At the vdW-DF-cx level, C substituting for N (site 2 of 2) in B5N3P2 (Imm2) (1 in 21) (remark: doubtful: it includes the strain energy of another functional's geometry) shows an energy of substitution of 1.70 eV.